According to rev-vdW-DF2, gaseous Mo(C5H12N2S)(CO)5 (C5H12N2S has SMILES CN(C)C(=S)N(C)C) (from the crystal with space group P21/c, 4 formula units per primitive cell) has a dipole moment μ of 10.51 D, a lowest normal-mode frequency (harmonic) of 21 cm^-1, a d$_{avg}$(Mo–C) of 2.031 Å and a d$_{avg}$(Mo–S) of 2.609 Å.
According to rev-vdW-DF2, gaseous Y(C5Me5)2(allyl) (from the crystal with space group P21/c, 4 formula units per primitive cell) has a dipole moment μ of 1.56 D and a d$_{avg}$(Y–C) of 2.645 Å.
According to PBE0-D3(BJ), gaseous Ru(thd)2 (thd: 2,2,6,6-tetramethyl-3,5-heptanedionato) has an electric dipole moment of 0.03 D, a HOMO energy, E$_{HOMO}$ of -5.08 eV, a computed frontier orbital energy gap of 3.28 eV, a zero-point vibrational energy (ZPVE) of 1484.7 kJ mol⁻¹, a standard molar entropy S°_m(298 K) of 814 J/(mol K) and a harmonic ν̃ of the most intense IR band of 1570 cm^-1.
According to PBE0-D3(BJ), gaseous SiF3N(CH3)2 has a dipole moment μ of 2.89 D, a HOMO eigenvalue of -7.30 eV, a computed HOMO-LUMO gap (E$_{LUMO}$ − E$_{HOMO}$) of 6.99 eV, a zero-point vibrational energy (ZPVE) of 243.2 kJ mol⁻¹ and a S° at 298 K of 379 J/(mol K).
According to scalar-relativistic r2SCAN, the yttrium–antimony neutral-atom pair in isolation (lowest state identified, negative values mean the antimony end is negative) has a permanent dipole moment (PDM) at R = 0.3 Å of -2.80 D, a permanent dipole moment (PDM) at R = 0.35 Å of -2.30 D, a permanent dipole moment (PDM) at R = 0.4 Å of -2.59 D, a permanent dipole moment (PDM) at R = 0.45 Å of -0.68 D, a permanent dipole moment (PDM) at R = 0.5 Å of -3.48 D and a permanent dipole moment (PDM) at R = 0.6 Å of -4.51 D.
According to scalar-relativistic r2SCAN, the potassium–indium neutral-atom pair in isolation (lowest state identified, negative values mean the indium end is negative) has a permanent dipole moment (PDM) at R = 0.25 Å of 2.00 D, a permanent dipole moment (PDM) at R = 0.3 Å of -0.80 D, a permanent dipole moment (PDM) at R = 0.35 Å of -3.66 D, a permanent dipole moment (PDM) at R = 0.4 Å of -4.52 D, a permanent dipole moment (PDM) at R = 0.45 Å of -3.45 D and a permanent dipole moment (PDM) at R = 0.5 Å of -3.67 D.
At the scalar-relativistic r2SCAN level, the sodium–arsenic neutral-atom pair in isolation (lowest state identified, negative values mean the arsenic end is negative) shows a permanent dipole moment (PDM) at R = 1.8 Å of -5.56 D, a permanent dipole moment (PDM) at R = 2 Å of -6.23 D, a permanent dipole moment (PDM) at R = 2.2 Å of -5.94 D and a permanent dipole moment (PDM) at R = 2.4 Å of -6.42 D.
At the ωB97X-D3(BJ) level, gaseous Ni(CH2CHCH2)(SiH3) shows a dipole moment μ of 3.57 D.
At the scalar-relativistic r2SCAN level, an isolated pair of neutral Ne and Mg atoms (lowest electronic state found, positive if the Mg end is positive) shows a permanent dipole moment (PDM) at R = 0.35 Å of -2.08 D, a permanent dipole moment (PDM) at R = 0.4 Å of -2.37 D, a permanent dipole moment (PDM) at R = 0.45 Å of -2.53 D, a permanent dipole moment (PDM) at R = 0.5 Å of -2.60 D, a permanent dipole moment (PDM) at R = 0.6 Å of -2.65 D and a permanent dipole moment (PDM) at R = 0.7 Å of 0.62 D.
At the scalar-relativistic r2SCAN level, the boron–lutetium neutral-atom pair in isolation (lowest state identified, negative values mean the lutetium end is negative) shows a permanent dipole moment (PDM) at R = 0.15 Å of -0.02 D, a permanent dipole moment (PDM) at R = 0.2 Å of -0.01 D, a permanent dipole moment (PDM) at R = 0.25 Å of -0.23 D, a permanent dipole moment (PDM) at R = 0.3 Å of -0.15 D, a permanent dipole moment (PDM) at R = 0.35 Å of 0.38 D and a permanent dipole moment (PDM) at R = 0.4 Å of 0.48 D.
According to scalar-relativistic r2SCAN, an isolated pair of neutral Fe and Sr atoms (lowest electronic state found, positive if the Sr end is positive) has a permanent dipole moment (PDM) at R = 2 Å of 5.02 D, a permanent dipole moment (PDM) at R = 2.2 Å of 4.84 D and a permanent dipole moment (PDM) at R = 2.4 Å of 0.93 D.
At the ωB97M-V without VV10//ωB97X-D3(BJ) level, gaseous TaF3Cl2 (name: dichlorotrifluorotantalum) shows a μ of 0.62 D.